First-principles data

formula & space group & case & functional & remark & result \\
\hline
rhombohedral Cd$_{3}$HgTe$_{4}$ & R3m & - & AM05 & - & mean atomic volume 34.3 Å3/atom \\
MgCd2HgS4 & Pm & -1.2% uniaxial strain along [001] & r2SCAN & - & mean atomic volume 24.8 Å3/atom \\
trigonal InAl$_{3}$P$_{3}$Sb & P3m1 & - & PBEsol & - & mean atomic volume 23.7 Å3/atom \\
monoclinic Cu$_{2}$ZnSnS$_{2}$TeSe & Cm & - & LDA & - & DOS near E$_{F}$ (about ±0.4 eV) 0.134 states/eV per atom; maximum zone-centre phonon frequency ω$_{max}$ of the modelled cell 305.8 cm-1 \\
ZnIn2S2TeSe & P1 & - & r2SCAN & - & mean atomic volume 27.6 Å3/atom \\
orthorhombic Al$_{3}$InP$_{2}$As$_{2}$ & Pmm2 & - & PBEsol & - & compression modulus 75 GPa \\
Nb3CoAl3Ge2 & P-62m & - & PBEsol & without LO-TO splitting & highest-frequency Γ mode without LO–TO splitting 381 cm-1 \\
Zn3SSeTe & Cm & - & PBEsol+D3(BJ) & - & computed bandgap 0.99 eV \\